Calculated properties

HISS predicts that an O vacancy with added NH near the interface of amorphous La2O3 on amorphous SiO2 (0.5 Å into the amorphous La2O3 from interface 1) (remark: one site in one model; a metastable level in HSE06; the passivant doesn't stay bonded at the defect; includes a wider rearrangement of the stack; an unsure charge correction; its depth differs with its charge; the same calculation in HSE06 missed its lab check) has an ε(+4/+3) − E_VBM, a-La2O3 of 1.67 eV.